{"compound": "(001) Mo2O6W surface", "space_group": "#136", "system": "16.2 Å thick film", "method": "r²SCAN", "N(E) within ~0.2 eV of EF [states/eV per atom]": 0.176}
{"compound": "(100) Cu5Ru surface", "space_group": "#12", "system": "11.5 Å thick film", "method": "r²SCAN", "N(E) within ~0.2 eV of EF [states/eV per atom]": 0.506}
{"compound": "ZrAu2", "system": "(100) film, about 7 Å thick", "method": "HSE06", "N(E) within ~0.2 eV of EF [states/eV per atom]": 0.515}
{"compound": "(100) Au2PtY surface", "space_group": "#139", "system": "4.1 Å thick film", "method": "SOGGA", "remark": "doubtful", "N(E) within ~0.2 eV of EF [states/eV per atom]": 0.577}
{"compound": "ruthenium(IV) oxide (RuO2)", "space_group": "#12", "method": "rev-vdW-DF2", "N(E) within ~0.2 eV of EF [states/eV per atom]": 0.558}
{"compound": "(100) Cu3Pd8 surface", "space_group": "#12", "system": "8.3 Å thick film", "method": "LDA", "N(E) within ~0.2 eV of EF [states/eV per atom]": 1.447}
{"compound": "Co2Sn4Zn", "space_group": "#166", "method": "BLYP", "N(E) within ~0.2 eV of EF [states/eV per atom]": 0.524}
{"compound": "Ni8SnAs2", "space_group": "P-1", "system": "(100) surface, 8.2 Å film", "method": "vdW-DF3-opt1", "N(E) within ~0.2 eV of EF [states/eV per atom]": 0.801}
{"compound": "(010) ordered Hf0.5Ti0.5Ge2 surface", "space_group": "#38", "system": "7.4 Å thick film", "method": "PBEsol", "N(E) within ~0.2 eV of EF [states/eV per atom]": 0.743}
{"compound": "(110) AgAuPdSn surface", "space_group": "#216", "system": "13.8 Å thick film", "method": "HSE06", "N(E) within ~0.2 eV of EF [states/eV per atom]": 0.277}
{"compound": "RuTi5", "space_group": "#123", "method": "r²SCAN", "N(E) within ~0.2 eV of EF [states/eV per atom]": 1.279}
{"compound": "(001) GeNbNi surface", "space_group": "#139", "system": "12.9 Å thick film", "method": "HSEsol", "N(E) within ~0.2 eV of EF [states/eV per atom]": 0.496}
{"compound": "(110) Heusler ErPd2Sn surface", "system": "4.7 Å thick film", "method": "PBEsol", "N(E) within ~0.2 eV of EF [states/eV per atom]": 2.429, "spin polarisation in the vicinity of the Fermi level [%]": -76.70, "largest local spin magnetic moment μ_spin [μ_B]": 2.429}
{"compound": "Sc3FeC4", "space_group": "Immm", "system": "(010) surface, 6.5 Å film", "method": "HSE06", "N(E) within ~0.2 eV of EF [states/eV per atom]": 0.255, "spin polarisation in the vicinity of the Fermi level [%]": 3.48, "largest local spin magnetic moment μ_spin [μ_B]": 2.982}
{"compound": "Nb2CSi", "space_group": "P63/mmc", "method": "r²SCAN", "N(E) within ~0.2 eV of EF [states/eV per atom]": 0.326}
{"compound": "Co2MoRh", "space_group": "#156", "method": "HSE06", "N(E) within ~0.2 eV of EF [states/eV per atom]": 0.456, "spin polarisation in the vicinity of the Fermi level [%]": -3.08, "largest local spin magnetic moment μ_spin [μ_B]": 2.268}
{"compound": "(100) AgTi3 surface", "space_group": "#129", "system": "5.7 Å thick film", "method": "HSE06", "remark": "doubtful: the cells may differ in a second way, such as a distortion that only some of them made, so their differences needn't come from the stated change", "N(E) within ~0.2 eV of EF [states/eV per atom]": 0.642}
{"compound": "(11-20) Ag2Pd7 surface", "space_group": "#162", "system": "9.6 Å thick film", "method": "HSE06", "remark": "doubtful", "N(E) within ~0.2 eV of EF [states/eV per atom]": 0.705}
{"compound": "V3Ni2", "space_group": "I4/mmm", "system": "(110) surface, 7.0 Å film", "method": "BLYP", "N(E) within ~0.2 eV of EF [states/eV per atom]": 1.496}
{"compound": "(10-10) TaW6 surface", "space_group": "#148", "system": "3.4 Å thick film", "method": "r²SCAN", "N(E) within ~0.2 eV of EF [states/eV per atom]": 1.057}
{"compound": "(101) TiZn3Zr2 surface", "space_group": "#123", "system": "12.2 Å thick film", "method": "HISS", "N(E) within ~0.2 eV of EF [states/eV per atom]": 0.585}
{"compound": "Hf2NbC3", "space_group": "I4/mmm", "system": "(001) surface, 20.4 Å film", "method": "PBEsol", "N(E) within ~0.2 eV of EF [states/eV per atom]": 0.228}
{"compound": "(11-20) MgSrZn surface", "space_group": "#187", "system": "12.0 Å thick film", "method": "PBEsol", "remark": "doubtful", "N(E) within ~0.2 eV of EF [states/eV per atom]": 0.724}
{"compound": "(10-10) C2NTaTi2 surface", "space_group": "#164", "system": "5.3 Å thick film", "method": "r²SCAN", "N(E) within ~0.2 eV of EF [states/eV per atom]": 0.490}
{"compound": "vanadium digermanide (VGe2)", "space_group": "#180", "system": "(11-20) surface plane, 4.0 Å thick film", "method": "PBEsol", "N(E) within ~0.2 eV of EF [states/eV per atom]": 0.710}
{"compound": "FeO2Pt", "system": "(11-20)-oriented slab, ~8 Å thick, indexed on the ordered crystal's axes, outermost Fe replaced by Ni", "method": "r²SCAN", "remark": "doubtful: the cells may be in different spin or electronic states, so their differences needn't come from the stated change", "N(E) within ~0.2 eV of EF [states/eV per atom]": 0.544, "spin polarisation in the vicinity of the Fermi level [%]": 17.87}
{"compound": "Sn3Ge5C2", "space_group": "Imm2", "system": "(100) surface, 7.7 Å film", "method": "r²SCAN", "N(E) within ~0.2 eV of EF [states/eV per atom]": 0.198}
{"compound": "(0001) Al2Pd3Zn2 surface", "space_group": "#166", "system": "20.4 Å thick film", "method": "HSE06", "N(E) within ~0.2 eV of EF [states/eV per atom]": 0.236}
{"compound": "(010) PdZn5 surface", "space_group": "#38", "system": "4.2 Å thick film", "method": "PBEsol", "remark": "doubtful", "N(E) within ~0.2 eV of EF [states/eV per atom]": 0.392}
{"compound": "(11-20) AlCuNiZr surface", "space_group": "#187", "system": "6.2 Å thick film", "method": "r²SCAN", "N(E) within ~0.2 eV of EF [states/eV per atom]": 0.811}
{"compound": "Y2Pt3Cu", "space_group": "P63/mmc", "system": "(10-10) surface, 4.7 Å film", "method": "HISS", "N(E) within ~0.2 eV of EF [states/eV per atom]": 0.517}
{"compound": "(110) Mo2PtTi3 surface", "space_group": "#123", "system": "8.9 Å thick film", "method": "r2SCAN+SOC", "N(E) within ~0.2 eV of EF [states/eV per atom]": 1.029}